Calculated properties

## Cd6Te5S (space group P31m)
r2SCAN+rVV10 results
bulk elastic modulus: 45 GPa

## NiB<sub>36</sub>N<sub>36</sub> (space group #12)
vdW-DF-cx results
theoretical density: 2.40 g cm⁻³
ΔE vs. competing phases: 75 meV atom⁻¹